Computed values

r²SCAN run on Al1 As1 Ga1 P1 (012) [No. 24] finished: surface energy γ = 0.9 J/m²
r²SCAN run on Ge1 Ho1 Li1 (21-31) [No. 189] finished: surface energy γ = 1.3 J/m²
r²SCAN run on Ga4 Lu3 Ni2 (12-31) [No. 174], spin-unpolarized finished: surface energy γ = 1.5 J/m²
r²SCAN run on lanthanum hafnate pyrochlore (211) finished: surface energy γ = 1.9 J/m²
r²SCAN run on ordered Mg1.5Cd1.5Rh (11-23) [No. 160] finished: surface energy γ = 1.0 J/m²
r²SCAN run on Cr1 Nb1 Si1 (11-21) [No. 189] finished: surface energy γ = 2.2 J/m²
r²SCAN run on C16 Zr2Ni (101), spin-unpolarized finished: surface energy γ = 1.9 J/m²
r²SCAN run on Hf1 Tc2 W1 (100) [No. 225] finished: surface energy γ = 3.2 J/m²
r²SCAN run on BiCrO3 (bismuth chromite) [No. 62], (100) facet finished: surface energy γ = 1.2 J/m²
r²SCAN run on Li1 Mg1 O4 V1 (100) [No. 63] finished: surface energy γ = 0.9 J/m²
r²SCAN run on rock-salt PbSe [Fm-3m], (311) surface finished: surface energy γ = 0.3 J/m²
r²SCAN run on B2 Ta2 Ti1 (001) [No. 127] finished: surface energy γ = 3.5 J/m²
r²SCAN+rVV10 run on Ag2 Cd1 Ge1 Se1 Te3 (221) [No. 8] finished: surface energy γ = 0.4 J/m²
r²SCAN+rVV10 run on As1 Te4 Y5 (10-17) [No. 166] finished: surface energy γ = 0.8 J/m²
r²SCAN+rVV10 run on Na1 Se2 Y1 (10-14) [No. 166] finished: surface energy γ = 0.6 J/m²
r²SCAN run on Al7 Fe1 O28 Si8 (110) [No. 1] finished: surface energy γ = 1.3 J/m²
r²SCAN run on Ag1 Cs2 Nb1 S4 (013) [No. 70] finished: surface energy γ = 0.2 J/m²
r²SCAN run on Al1 U2 (201) [No. 12] finished: surface energy γ = 1.4 J/m²
r²SCAN run on hexagonal ScRuSi (0001) finished: surface energy γ = 2.3 J/m²
r²SCAN run on ThNiSn [F-43m], (100) surface, no spin finished: surface energy γ = 1.3 J/m²
r²SCAN+U+rVV10 run on Cu2 Fe1 O4 (100) [No. 74] finished: surface energy γ = 1.4 J/m²
r²SCAN run on HfTi3Si2 [Fmm2], (110) surface finished: surface energy γ = 2.3 J/m²
r²SCAN run on Nb2Co3Ga [P63/mmc], (20-21) surface finished: surface energy γ = 2.5 J/m²
r²SCAN run on CeNi2Si2 [I4/mmm], (103) surface finished: surface energy γ = 1.4 J/m²